We ran r2SCAN meta-GGA on Cd-doped BAs (F-43m, 3.12% of B sites substituted, 1.1×10²¹ cm⁻³) (periodically repeated neutral impurity with -43m point symmetry, at the pure host's r2SCAN lattice constants) (remark: not checked against measurements) and found that its avg. NN bond length at the Cd atom is 2.385 Å, its Cd offset from the regular lattice position is 0.00 Å and its mean nearest-neighbour distance at the substitution site in the pristine host is 2.072 Å.